Simulation summary

RuIrBr$_{6}$ (No. 162) was studied in PBE+D3(BJ), where its ΔH$_{f}$ equals -0.45 eV per atom.
Within PBEsol, Sr2RuSnO6 (C2/m) (+1% uniaxial strain along [100]) is found to have a DOS near E$_{F}$ (about ±0.2 eV) of 0.491 states/eV per atom, a spin polarization near E$_{F}$ of -99.27 %, a largest on-site spin moment of 1.372 μB, an E(ε) − E(0) of 0.657 meV atom⁻¹ and a uniaxial stress (tension positive) of 1.770 GPa.
Co$_{10}$Pd$_{5}$Ni (No. 6) (uniaxial strain ε = -1% along [001]) was studied in PBEsol, where its calculated energy band gap equals 0.00 eV.
Within revPBE, rock-salt TiN (Fm-3m) is found to have a bulk elastic modulus of 265 GPa. As measured, it has a bulk modulus of 270 GPa (polycrystal, 298 K).
Within LDA, an atomically thin sheet of MnPTe$_{3}$ (biaxial strain ε$_{∥}$ = -1.5%) is found to have a mean nearest-neighbour distance of 2.468 Å, a vertical height h between the lowest and highest atoms of 3.138 Å, a minimum first-shell distance around Mn of 2.555 Å and a largest Mn–ligand distance in the first coordination shell of 2.555 Å.
Within GFN1-xTB (tight binding), Ga$_{2}$Al$_{3}$P$_{4}$As (No. 160) is found to have a G$_{Hill}$ of 36.31 GPa, an isotropic Young's modulus in the Voigt–Reuss–Hill (VRH) scheme of 92.14 GPa, a stiffness matrix element C11 of 122.4 GPa, a stiffness matrix element C12 of 43.39 GPa, a stiffness matrix element C13 of 34.30 GPa and a stiffness matrix element C33 of 129.0 GPa.
Within PBE, ZrWMo2N4 (P-3m1) (-2.4% biaxial strain in the (0001) plane) is found to have a DOS near E$_{F}$ (about ±0.2 eV) of 0.375 states/eV per atom, an E(ε) − E(0) of 25.96 meV atom⁻¹ and a mean in-plane stress (negative in compression) of -16.25 GPa.
KNaMnO$_{2}$ (No. 66) was studied in PBE+U, where its largest on-site spin moment equals 4.470 μB.
WMoS$_{3}$Se (No. 156) ((0001)-plane biaxial strain: -1%) was studied in GFN1-xTB (tight binding), where its volume per atom equals 17.4 Å³ per atom.
CdSbSnBr (No. 59) (uniaxial strain ε = +0.75% along [010]) was studied in r²SCAN, where its DOS near E$_{F}$ (about ±0.2 eV) equals 0.242 states/eV per atom.
CoPb3Sb (P42/mnm) was studied in PBE, where its largest on-site spin moment equals 0.000 μB.
Ge$_{2}$HfN$_{4}$ (No. 9) ((100)-plane biaxial strain: +0.5%) was studied in SevenNet-0 (machine-learned potential), where its E(ε) − E(0) equals 0.565 meV atom⁻¹ and its mean in-plane stress (negative in compression) equals 1.481 GPa.